Simulation summary

With HSE, we obtain for the Mg-Pt-Ni-Pd compound MgPt$_4$NiPd$_3$ (Fmm2, #42) (remark: doubtful) an E$_{mix}$ (ref. MgPt$_4$Pd$_4$ and MgPt$_4$Ni$_4$, both I4/mmm) of -33.55 meV/atom.